Computed values

Within r²SCAN, a Ga atom (bonded to 4 O; 2.73 Å from the defect) at interstitial H (charge -1; as H on metal; nearest metals Ga at 1.6 Å, In at 2.7 Å, Ga at 2.7 Å, Ga at 2.9 Å and Zn at 2.9 Å) in low-density non-crystalline InGaZnO4 (mass density 5.24 g/cm³) (remark: not checked against measurements; a learned potential made the glass; usually not the lowest form at this charge; without the cell's charged background, about 0.2 eV higher per unit of positive charge; with the core hole its sign may differ) is found to have an initial-state gallium 1s core-electron binding energy minus its mean value in the film without defects of 0.46 eV and a Ga 1s BE shift (initial state only, same atom, defective minus pristine) of -0.08 eV.